Crystal, Symmetry, Theory, Result
(111)-oriented Co2FeMn surface, "Fm-3m, cubic", r2SCAN, γ_surf 2.79 J/m²
Al2TlRbO4, "R3, rhombohedral", HSE06, theoretical energy gap 5.16 eV